First-principles data

La4Pd3O8 [No. 139], -0.8% biaxial strain in the (001) plane / PBEsol+DMFT / largest local d moment surviving at long times in the paramagnet 0.218 μ_B / largest instantaneous d-electron local moment 0.948 μ_B / effective mass enhancement 1.766
Ba2MnZn2As2O2 [No. 139], -0.5% biaxial strain in the (001) plane / PBEsol+DMFT / largest local d moment surviving at long times in the paramagnet 4.691 μ_B / largest instantaneous d-electron local moment 4.721 μ_B
V2CuS4 [No. 44], at 5 GPa / PBEsol+DMFT / largest local d moment surviving at long times in the paramagnet 0.415 μ_B / largest instantaneous d-electron local moment 1.828 μ_B / effective mass enhancement 1.449
NbZnIn2 [No. 123] / PBEsol+DMFT / largest local d moment surviving at long times in the paramagnet 0.284 μ_B / largest instantaneous d-electron local moment 1.791 μ_B / effective mass enhancement 1.169
NbTaSi2C4 [No. 156] / PBEsol+DMFT / largest local d moment surviving at long times in the paramagnet 0.046 μ_B / largest instantaneous d-electron local moment 1.629 μ_B / effective mass enhancement 1.031
LiNi [No. 166] / PBEsol+DMFT / largest local d moment surviving at long times in the paramagnet 0.241 μ_B / largest instantaneous d-electron local moment 0.967 μ_B / effective mass enhancement 2.115
TiCu4Al [No. 65] / PBEsol+DMFT / largest local d moment surviving at long times in the paramagnet 0.175 μ_B / largest instantaneous d-electron local moment 1.662 μ_B / effective mass enhancement 1.143
Ti3GaN [No. 221] / PBEsol+DMFT / largest local d moment surviving at long times in the paramagnet 0.220 μ_B / largest instantaneous d-electron local moment 1.605 μ_B / effective mass enhancement 1.285
orthorhombic CuGeO3 / PBEsol+DMFT (remark: not the ground state) / largest local d moment surviving at long times in the paramagnet 0.861 μ_B / largest instantaneous d-electron local moment 0.940 μ_B
TiSe [Pnma] / PBEsol+DMFT / largest local d moment surviving at long times in the paramagnet 0.228 μ_B / largest instantaneous d-electron local moment 1.635 μ_B / effective mass enhancement 1.347
TiAl2 [No. 59] / PBEsol+DMFT / largest local d moment surviving at long times in the paramagnet 0.191 μ_B / largest instantaneous d-electron local moment 1.664 μ_B / effective mass enhancement 1.144
CoV [No. 123] / PBEsol+DMFT / largest local d moment surviving at long times in the paramagnet 0.278 μ_B / largest instantaneous d-electron local moment 1.886 μ_B / effective mass enhancement 1.391